1. hydroxylated monoclinic ZrO₂(1̄11) with 4.5 bridging OH/nm², reaction O-Zr(C5H5)(NMe2)2* → O-ZrH(C5H5)(NMe2)* + MeN=CH2 (β-hydride elimination; following O-H* + ZrCp(NMe2)3 → O-Zr(C5H5)(NMe2)2* + HNMe2; the grafted Zr is bonded to two O of the surface), slab model with a 1.33 nm² lateral cell: ωB97M-V//r²SCAN+rVV10 (remark: not checked against measurements) energy change of reaction, final state = separated products 1.81 eV, ΔE_rxn (adsorbed products, before desorption) 0.91 eV, ΔE_des of the gaseous product 0.90 eV
2. α-cristobalite SiO2(101) with 4.9 OCH3 per nm², Cl atom (in Cl3Si; bonded to Si; one of 3 alike) of reacted SiCl4 (split into Cl3Si (on O) and CH3Cl (with CH3 from the slab, with no bond to the surface)), coverage 0.61 per nm²: r²SCAN ΔSCF on r²SCAN+rVV10 geometries (remark: its lab check passed, but had no case like this; other products may be lower) Cl 2p3/2 core-level binding energy (CLBE, from the surface's pre-adsorption vacuum level, aligned to one measured peak) 205.31 eV
3. elementary step (CH₃)₃CNH₂* ⟶ CH₃C(CH₂)(CH₃)NH₂* + H* on a Ru(0001) surface precovered with 1,5-cyclooctadiene at 1.3 nm⁻², 1.59 nm² cell, cod: 1,5-cyclooctadiene: optB88-vdW//rev-vdW-DF2 (remark: the same calculation in rev-vdW-DF2 missed its lab check on clean surfaces' barriers; the clean surface's cell may differ in width) change in transition-state energy from the clean surface, with both energies relative to the gas 0.35 eV
4. a-In–Ga–Zn–O with cation ratio In:Ga:Zn = 3:1:1, O atom (bonded to 3 In at 2.05 to 2.11 Å), pristine, quenched model 7: r2SCAN (remark: such values missed their lab check; a learned potential made the glass) ¹⁷O quadrupolar coupling constant C_Q 5.78 MHz, η (EFG) 0.37